Calculated properties

formula; space group; theory; remark; formation energy [eV/atom]
Pt3Al7; Im-3m; SevenNet-0 (machine-learned potential); -; -0.8
Cr3V2O8; P21; PBE+U; -; -2.3
Y3Sc2InN6; Cm; LDA; doubtful: it includes the strain energy of another functional's geometry; -1.8
InGaTe2; P-6m2; PBE+D3(BJ); -; -0.3
HfGe3Si2N8; Pm; LDA; doubtful: it includes the strain energy of another functional's geometry; -0.9
HfZrVSe6; P3m1; LDA; doubtful: it includes the strain energy of another functional's geometry; -1.1
LaSc4InN6; C2/m; PBE; doubtful: it includes the strain energy of another functional's geometry; -1.3
SrIrCoAs2; P3221; PBE; -; -0.6
WMoO2S2; P-6m2; vdW-DF2; -; -1.5
Na2MgCoF7; Imma; PBE+U; -; -3.0
VHfCN; P4/mmm; PBE; -; -0.9
KSrFe4As4; C2/m; AM05; -; -0.4
α-Ti3C2Si; -; PET-MAD-S 1.6 (machine-learned potential); -; -1.0
HfSi3C2Ge2; P3m1; PET-OMat-S (machine-learned potential); doubtful: it includes the strain energy of another functional's geometry; 0.1
HfSnS2Se2; Pm; rev-vdW-DF2; -; -0.9
RuCoTiSi6; Imm2; r²SCAN; doubtful: it includes the strain energy of another functional's geometry; -0.4